PBEsol on r²SCAN+rVV10 geometries run on Ta in place of Hf paired with N in place of O at the 180° domain wall on (010) in polar orthorhombic (Pca21) HfO2, DW with no tetragonal-mode reversal or polar-layer shift, charge state 0, complex at (0, 0, 0) and (0.25, -0.25, 0.25) of the nonpolar parent, 3-coordinate O site, 53 Å² of DW per complex (remark: not checked against measurements) finished: binding energy between defect and domain wall, E_b > 0 for attraction = 0.101 eV, magnitude of ΔE between the domains on either side of the wall = 0.457 eV
PBEsol on r²SCAN+rVV10 geometries run on head-to-tail 90° (101) domain wall in tetragonal PbTiO3 containing a substitutional Mg_Ti defect, charge: -2, defect position (nonpolar parent cell): (0.5, 0.5, 0.5), domain-wall area per defect: 89 Å² (remark: not checked against measurements; the periodic cell distorts the wall's potential step; uncorrected for its images' field, which can attract the wall) finished: binding energy between defect and domain wall, E_b > 0 for attraction = 0.132 eV, magnitude of ΔE between the domains on either side of the wall = 0.002 eV
PBEsol on r²SCAN+rVV10 geometries run on La in place of Hf paired with a vacancy of O at the 180° domain wall on (100) in polar orthorhombic (Pca21) Hf0.5Zr0.5O2, with the tetragonal pattern reversed and the polar layers in register, cations ordered in planes that alternate along c, charge +1, defect at (0, 0, 0) and (0.25, -0.25, -0.25) of the non-polar parent's cell, 3-fold O site, one defect per 51 Å² of wall (remark: not checked against measurements; the defect partly reverses its neighbours; the defect changes its form as the wall passes; a layer can be half reversed, so the wall's places are only nominal; the wall doesn't stay at some places; the wall slides freely from some places; uncorrected for its images' field, which can attract the wall) finished: binding energy between defect and domain wall, E_b > 0 for attraction = 0.798 eV
r²SCAN+rVV10 run on Zr(Hf) substitutional point defect at the 180° domain wall with (100) wall plane in FE orthorhombic Pca2_1 Hf0.5Zr0.5O2, cation-ordered (planes alternating along c), tetragonal pattern and polar-layer alignment preserved, q = 0 defect at (0, 0, 0) referred to the nonpolar parent cell, 51 Å² of boundary per defect (remark: not checked against measurements; the fixed cell favours places midway through a step) finished: binding energy between defect and domain wall, E_b > 0 for attraction = 0.008 eV
PBEsol on r²SCAN+rVV10 geometries run on Sr(Hf) substitutional point defect at the 180° domain wall with (100) wall plane in FE orthorhombic Pca2_1 Hf0.5Zr0.5O2, with the tetragonal pattern reversed and the polar layers in register, cations ordered in planes that alternate along c, charge -2, defect at (0, 0, 0) of the non-polar parent's cell, one defect per 51 Å² of wall (remark: not checked against measurements; uncorrected for its images' field, which can attract the wall) finished: binding energy between defect and domain wall, E_b > 0 for attraction = 0.254 eV, magnitude of ΔE between the domains on either side of the wall = 0.007 eV
r²SCAN on r²SCAN+rVV10 geometries run on Ge(Zr) substitutional point defect at the 180° domain wall with (010) wall plane in FE orthorhombic Pca2_1 ZrO2, same tetragonal distortion in both domains, no polar-layer offset, q = 0, defect at nonpolar parent coordinates (0, 0, 0), 54 Å² of DW per defect (remark: not checked against measurements; the wall slides freely from some places) finished: binding energy between defect and domain wall, E_b > 0 for attraction = 0.668 eV
LDA on r²SCAN+rVV10 geometries run on Al substituting for Ga at the 180° domain wall on (10-10) in wurtzite GaN, inversion boundary IDB* with zigzag structure, defect with q = 0, periodic wall area 99 Å² per defect (remark: not checked against measurements) finished: binding energy between defect and domain wall, E_b > 0 for attraction = 0.053 eV, magnitude of ΔE between the domains on either side of the wall = 0.000 eV
LDA on r²SCAN+rVV10 geometries run on C substituting for N at the 180° domain wall on (21-30) in wurtzite AlN, kinked IDB* (one kink per 2½ cells) advancing by kink motion, +4% biaxial strain in the plane normal to the polar axis, defect charge -1, wall area per defect 83 Å² (remark: not checked against measurements; uncorrected for its images' field, which can attract the wall) finished: binding energy between defect and domain wall, E_b > 0 for attraction = 0.067 eV, magnitude of ΔE between the domains on either side of the wall = 0.000 eV